{"formula": "potassium hexaiodorhenate", "sg": "Fm-3m, cubic", "xc": "r2SCAN meta-GGA", "remark": "not the ground state", "Voigt–Reuss–Hill shear modulus [GPa]": 5.65, "Hill Young's modulus E_H [GPa]": 14.70, "second-order elastic constant C11 [GPa]": 17.18, "second-order elastic constant C12 [GPa]": 9.93, "second-order elastic constant C44 [GPa]": 7.61, "maximum spin magnetic moment on a single atom [Bohr magnetons]": 2.519}
{"formula": "TiCaNP", "sg": "R3m, rhombohedral", "xc": "PET-OMAD-S (machine-learned potential)", "Voigt–Reuss–Hill shear modulus [GPa]": 60.66, "Hill Young's modulus E_H [GPa]": 156.7, "second-order elastic constant C11 [GPa]": 176.0, "second-order elastic constant C12 [GPa]": 84.87, "second-order elastic constant C13 [GPa]": 96.94, "second-order elastic constant C33 [GPa]": 229.9}
{"formula": "boron nitride", "sg": "P-6m2, hexagonal", "experiment": "BN (cubic, F-43m): shear modulus 409 GPa (isotropic average); BN (hexagonal, P63/mmc): Young's modulus 33.78 GPa (ceramic, 298 K, hot-pressed, perpendicular to pressing)", "xc": "rev-vdW-DF2", "Voigt–Reuss–Hill shear modulus [GPa]": 96.33, "Hill Young's modulus E_H [GPa]": 235.1, "total-energy difference E − E_P63/mmc [meV/atom]": -2.37}
{"formula": "In4P3As", "sg": "Cm, monoclinic", "xc": "DFT (PBEsol)", "Voigt–Reuss–Hill shear modulus [GPa]": 30.82, "Hill Young's modulus E_H [GPa]": 79.67}
{"formula": "CdSn2SeTe2", "sg": "P3m1, trigonal", "xc": "DFT (PBE)", "Voigt–Reuss–Hill shear modulus [GPa]": 17.52, "Hill Young's modulus E_H [GPa]": 46.13, "second-order elastic constant C11 [GPa]": 61.40, "second-order elastic constant C12 [GPa]": 23.34, "second-order elastic constant C13 [GPa]": 36.65, "second-order elastic constant C33 [GPa]": 65.35}
{"formula": "AlBP2", "sg": "P3m1, trigonal", "xc": "PET-MAD-S 1.6 (machine-learned potential)", "Voigt–Reuss–Hill shear modulus [GPa]": 71.24, "Hill Young's modulus E_H [GPa]": 171.5, "second-order elastic constant C11 [GPa]": 180.7, "second-order elastic constant C12 [GPa]": 38.48, "second-order elastic constant C13 [GPa]": 40.98, "second-order elastic constant C33 [GPa]": 283.0}
{"formula": "Rb4TiPtH12 (rubidium titanium platinum hydride)", "sg": "P-3m1, trigonal", "xc": "PET-MAD-S 1.6+D3(BJ) (machine-learned potential)", "Voigt–Reuss–Hill shear modulus [GPa]": 14.54, "Hill Young's modulus E_H [GPa]": 34.26, "second-order elastic constant C11 [GPa]": 40.79, "second-order elastic constant C12 [GPa]": 13.32, "second-order elastic constant C13 [GPa]": 4.69, "second-order elastic constant C33 [GPa]": 34.71}
{"formula": "SnSiO4", "sg": "F-43m, cubic", "xc": "DFT (PBEsol)", "Voigt–Reuss–Hill shear modulus [GPa]": 22.29, "Hill Young's modulus E_H [GPa]": 62.71, "second-order elastic constant C11 [GPa]": 126.9, "second-order elastic constant C12 [GPa]": 104.7, "second-order elastic constant C44 [GPa]": 35.48}